| formula | system | theory | remark | result |
|---|---|---|---|---|
| parallel-oriented BN bilayer during a lateral shift of its top layer from Ab Bc to Ab Ca stacking | at +4% biaxial strain, sites lettered from the bottom, anions in capitals | rev-vdW-DF2 | not checked against measurements | peak interlayer shear stress 280 MPa |
| parallel bilayer of H-WTe2 on GaS sliding from AbbA BcB to AbbA CaC stacking | sites lettered from the bottom, anions in capitals, strained to a common lattice | LDA | not checked against measurements | peak interlayer shear stress (out of AbbA CaC stacking) 572 MPa |
| a parallel bilayer of HfS2 on ZrS2 sliding from AbC AbC to AbC BcA stacking | sites lettered from the bottom, anions in capitals, strained to a common lattice | rev-vdW-DF2 | not checked against measurements | peak interlayer shear stress (out of AbC AbC stacking) 489 MPa |
| bilayer of GaSe-type Ga2SSe (S-Ga-Ga-Se from the bottom) sliding from AbbA BaaB to AbbA CbbC stacking | sites lettered from the bottom, anions in capitals | r2SCAN+rVV10 | not checked against measurements; the shear stress is rough | peak interlayer shear stress (out of AbbA BaaB stacking) 251 MPa |